Calculated properties

1. clean Cu(100) vs. amorphous SiO2 with 4.1 OH/nm², initial uptake of tetrakis(ethylmethylamido)hafnium with no inhibitor, p_precursor = 10 Pa: transition-state theory on optB88-vdW//r2SCAN+rVV10 (no better than guessing on published processes) (remark: r2SCAN+rVV10 missed its lab check on sticking probabilities; first steps on ideal surfaces, not a film's selectivity; one patch of a glass that a learned potential made; the slab has a lower form; this approach missed its lab check on selectivity; uptake on SiO2 may be too high) log10 of the ratio of the uptake rate on Cu(100) to that on SiO2 at 150 °C 0.0